Within PBEsol on HSE06 geometries, the N_O defect in alpha-quartz silicon dioxide [P3₂21, no. 154] (charge +1, spin 1, about C1 symmetry, nucleus: Si with 3 O at 1.58 to 1.59 Å and 1 N at 1.80 Å, 1.8 Å from the atom with the most spin) (remark: HSE06, which gave the structure, may spread the hole too far) is found to have an atomic spin population (Voronoi partitioning) of -0.003 electrons.